Simulation summary

DFT-PBEsol run on trigonal C8Nb3Si5 (space group P3m1, No. 156), -1.2% uniaxial deformation along [1-100] finished: volume per atom = 11.7 Å³/atom
DFT-PBEsol run on rhombohedral CsF6Tc (space group R-3m, No. 166), biaxial ε∥ = +1.5%, (0001) plane finished: volume per atom = 18.5 Å³/atom
PET-OMat-S (machine-learned potential) run on monoclinic Ag4CoCu3 (space group Pm, No. 6) finished: volume per atom = 14.8 Å³/atom
PET-OMAD-S (machine-learned potential) run on rhombohedral Ge4Sn (space group R-3m, No. 166) finished: volume per atom = 25.0 Å³/atom
SevenNet-0 (machine-learned potential) run on orthorhombic Cr2GeMo (space group Ama2, No. 40), at 3 GPa finished: volume per atom = 13.1 Å³/atom
optPBE-vdW run on tetragonal Mg2O4Sc (space group I4/mmm, No. 139) finished: volume per atom = 12.6 Å³/atom
DFT-PBEsol run on rhombohedral Ni7W6 (space group R-3m, No. 166), biaxial ε∥ = +0.5%, (0001) plane finished: volume per atom = 12.7 Å³/atom
DFT-PBEsol run on tetragonal Cl4I2K2Sn (space group I4/mmm, No. 139) finished: volume per atom = 32.4 Å³/atom
DFT-PBEsol run on Al6Si5 (space group R-3c), at 10 GPa finished: volume per atom = 17.2 Å³/atom
DFT (r2SCAN) run on orthorhombic Ge3Si6Sn (space group Imm2, No. 44) finished: volume per atom = 22.1 Å³/atom
SevenNet-l3i5 (machine-learned potential) run on tetragonal AuCs2H5 (space group I4mm, No. 107), biaxial ε∥ = -1%, (001) plane finished: volume per atom = 22.8 Å³/atom
DFT (r2SCAN) run on trigonal Ba3FeO9Sn2 (space group P-3m1, No. 164), -0.8% uniaxial deformation along [11-20] finished: volume per atom = 13.5 Å³/atom